crystal & space group & system & theory & remark & result \\
\hline
diamond cubic Si & Fd-3m & As on Si's site next to interstitial O, charge +1 & r2SCAN meta-GGA & such values missed their lab check; one k-point can split like atoms by about 0.3 eV; the frozen core may make Si's shifts 10 to 20% too large & initial-state ΔBE(Si 2p) vs. defect-free crystal (single atom at r = 1.4 Å from defect center) 1.11 eV; initial-state ΔBE(Si 2p) vs. defect-free crystal (single atom at r = 2.8 Å from defect center) 0.87 eV; silicon 2p initial-state core-level shift (CLS) in binding energy with respect to the pristine crystal, for the one atom with the lower value among 2 inequivalent types 2.9 Å from the center of the defect 0.56 eV; initial-state Si 2p core-level binding energy shift relative to the pristine crystal for an atom 2.9 Å from the defect center (higher value of 2 inequivalent site types at that distance) 0.86 eV; initial-state E$_B$(defective) − E$_B$(pristine) for Si 2p, averaged over 2 atoms 3.3 Å from the defect center 0.18 eV; initial-state ΔE$_B$(Si 2p) w.r.t. perfect crystal (avg. of 2 atoms at r = 3.6 Å from defect center, lower-valued of 2 site types at this r) 0.37 eV \\
Si-doped t-HfO$_2$ (P42/nmc) at 6.25% of cation sites, with dopants filling successive neighbouring cation planes perpendicular to the polar-phase c axis & - & stress-free, Hf30Si2O64 cell & DFT-LDA & not checked against measurements; the tetragonal cell is distorted, and is tetragonal only on average; the cell is held, and may deform if free & direction-averaged optical permittivity 5.07 \\
low-density a-InGaZnO$_4$ model with ρ = 4.75 g·cm⁻³ & - & In atom (bonded to 5 O at 2.00 to 2.31 Å), defect-free, quenched sample 7 & r2SCAN meta-GGA & such values missed their lab check, which had only other elements; a learned potential made the glass & quadrupole coupling constant C_Q of ¹¹⁵In 283 MHz; η$_Q$ 0.82 \\
monoclinic hafnium oxide & P2$_1$/c & substitutional rhodium on the hafnium site, net spin 1 μB at charge -2 and 0 μB at charge -3, in a metastable form at charge -2 & HISS + one-dimensional multiphonon theory with HSE06 coupling & depends on where the coupling is taken; such values missed their lab check badly, and real capture can be far faster & direct nonradiative multiphonon electron capture cross section at T = 300 K, initial charge state -2 6.1e-23 cm² \\
interstitial H in amorphous In-Ga-Zn oxide (In:Ga:Zn = 1:4:1) & - & charge -1, with H bonded to Ga at 1.63 Å, Zn at 1.80 Å, and 2.34 Å from the nearest O & r2SCAN meta-GGA & a learned potential made the glass; this method's wavenumbers just missed their lab check & highest harmonic vibrational frequency of H 1719 cm^-1; QTAIM charge of H -0.45 e \\
single Sb atom on free-standing ML 1H-WS$_2$ with an in-plane S divacancy, both vacancies in the top face at adjacent sites & - & - & r2SCAN+rVV10 & this method missed its lab check & binding energy at the most stable site, relative to the free atom (positive = bound) 3.13 eV; E$_{TS}$ − E$_{free}$ atom for penetration through the sheet 3.95 eV; most favourable site energy per Sb atom relative to bulk Sb -0.34 eV; transition-state energy for passing through the sheet, relative to bulk Sb 6.74 eV; energy of the most strongly bound site measured from the adatom state on the pristine sheet -2.90 eV; relative energy of the pass-through transition state (zero: adatom on pristine sheet) 4.19 eV \\
outward diffusion of H at the Rh(111) surface & - & 1.8 H atoms/nm², from its most stable site up to 2.15 Å deep to that on the surface, no tunneling & rev-vdW-DF2 + harmonic transition-state theory & - & log₁₀(k/s⁻¹) at 200 °C 12.4; log₁₀(k/s⁻¹) at 300 °C 12.5; log₁₀(k/s⁻¹) at 400 °C 12.6 \\
cyclo[C(CHCH$_3$)CHCHCHCHCH](ads) + O(ads) → cyclo[C(CHCH$_2$)CHCHCHCHCH](ads) + OH(ads) on Ru(10-11) & - & - & RPBE//rev-vdW-DF2 & not checked against measurements & reaction energy with each species adsorbed separately 0.26 eV \\